crystal; case; functional; remark; principal ⁶⁹Ga hyperfine value (smallest in size) [MHz]; principal ⁶⁹Ga hyperfine value (middle in size) [MHz]; principal ⁶⁹Ga hyperfine value (largest in size) [MHz]
alpha-GaN; substitutional Ge impurity at the N site (Ge_N), charge +1, spin 1, about C3v symmetry, nucleus: Ga with 4 N at 1.94 to 1.96 Å, 3.75 Å from the atom with the most spin, mean of 3 alike; HSE06; the isotropic part lacks core polarization; -8.14; -8.73; -9.07
monoclinic Ga2O3; gallium–oxygen divacancy (Va_Ga–Va_O), charge 0, spin 1/2, on the Ga site with 4 O at a mean 1.84 Å and the O site with 3 Ga at a mean 1.91 Å, about Cs symmetry, nucleus: Ga with 6 O at 1.96 to 2.03 Å, part of the defect, 3.67 Å from the atom with the most spin; HSE06; the isotropic part lacks core polarization; -1.36; -2.50; -2.56